Simulation summary

At the a calculation of effective masses (r2SCAN on HSE06's structure, without spin-orbit coupling) level, Cd₃B₄O₉ (space group No. 35) shows a DOS effective mass of electrons mde of 0.43 m_e, a DOS effective mass md* for holes of 11.86 m_e, an average hole effective mass of 5.32 m_e, a closest approach in energy of the next band to the lowest conduction band in the vicinity of the CBM of 1.40 eV, a smallest principal value of the conduction-band effective mass tensor of 0.37 m_e and a maximum directional electron effective mass of 0.48 m_e.
At the r2SCAN+rVV10 level, TlIn₂(BO₃)₃ (space group No. 165) shows a DOS effective mass of electrons mde of 0.55 m_e, a DOS effective mass md* for holes of 6.13 m_e, a closest approach in energy of the next band to the lowest conduction band in the vicinity of the CBM of 0.15 eV, a smallest principal value of the conduction-band effective mass tensor of 0.42 m_e, a maximum directional electron effective mass of 1.02 m_e and an absolute CBM offset between spin channels of 0.00 eV.
According to r2SCAN+rVV10, TiGe₂O₆ (space group No. 136) has a DOS effective mass of electrons mde of 1.20 m_e, a DOS effective mass md* for holes of 1.58 m_e, a closest approach in energy of the next band to the lowest conduction band in the vicinity of the CBM of 1.06 eV, a smallest principal value of the conduction-band effective mass tensor of 0.57 m_e, a maximum directional electron effective mass of 1.85 m_e and an absolute CBM offset between spin channels of 0.00 eV.
According to r2SCAN+rVV10, willemite-type zinc germanate has a DOS effective mass of electrons mde of 0.30 m_e, a DOS effective mass md* for holes of 8.89 m_e, a closest approach in energy of the next band to the lowest conduction band in the vicinity of the CBM of 2.71 eV, a smallest principal value of the conduction-band effective mass tensor of 0.29 m_e, a maximum directional electron effective mass of 0.31 m_e and an absolute CBM offset between spin channels of 0.00 eV.
According to a calculation of effective masses (r2SCAN on HSE06's structure, without spin-orbit coupling), w-BN (space group P63mc) has a DOS effective mass of electrons mde of 0.66 m_e, a DOS effective mass md* for holes of 1.49 m_e, an average hole effective mass of 0.92 m_e, a smallest principal value of the conduction-band effective mass tensor of 0.30 m_e, a maximum directional electron effective mass of 0.50 m_e and an absolute CBM offset between spin channels of 0.00 eV.
At the r2SCAN level, CsIrAs₂Se₆ (space group No. 12) shows a DOS effective mass of electrons mde of 0.72 m_e, a DOS effective mass md* for holes of 1.72 m_e, an average hole effective mass (r2SCAN) of 1.12 m_e, a closest approach in energy of the next band to the lowest conduction band in the vicinity of the CBM of 0.43 eV, a smallest principal value of the conduction-band effective mass tensor of 0.17 m_e and a maximum directional electron effective mass of 1.83 m_e.